DFT results

Within r²SCAN+U, Ba3Ti2TaO9 (P-3m1) is found to have an average volume per atom of 13 Å³ per atom. Within r²SCAN+rVV10, Cd4ZnTe5 (R3m) is found to have an average volume per atom of 33 Å³ per atom.